Ti2ZnN in P63/mmc, S substituting for N, 1 in 8; HSE06 (remark: doubtful: it includes the strain energy of another functional's geometry); substitution energy: 2.69 eV
ordered K0.5Na0.5MgBi in P4mm, #99, germanium-on-bismuth substitution (site 1 of 2), 1 out of 8; HSE06 (remark: doubtful); total magnetic moment per cell: 1 μB